DFT results

AgAl (P2₁/m, no. 11) was studied in DFT (r2SCAN), where its average distance d_avg from Ag to the 6 nearest atoms equals 2.730 angstrom.
Within DFT-PBEsol, HfFeZn₂Ag₂ (Imm2, no. 44) (1/1 superlattice) is found to have an average distance d_avg from Ag to the 6 nearest atoms of 2.572 angstrom.
Within DFT (r2SCAN), ScCu₂Ag₂Sn (Imm2, no. 44) (1/1 superlattice) is found to have an average distance d_avg from Ag to the 6 nearest atoms of 2.665 angstrom.